Simulation summary

DFT (r2SCAN) run on tetragonal Cu1 Na1 Se1 (space group P4/nmm, #129), uniaxial strain ∥ [110]: +2% finished: lowest optical-branch frequency at the BZ center (negative for an imaginary mode) = 41.70 cm^-1
DFT (PBEsol) run on monoclinic Ba2 F12 Ge1 Pb1 (space group C2/m, #12) finished: formation enthalpy = -2.91 eV atom⁻¹
hybrid DFT (HSE06) run on rhombohedral K1 Li1 Nb2 O6 (space group R3m, #160) finished: theoretical band-gap energy = 3.40 eV
DFT (PBE) run on monoclinic N6 Ti5 Zr1 (space group C2/m, #12) finished: theoretical band-gap energy = 0.00 eV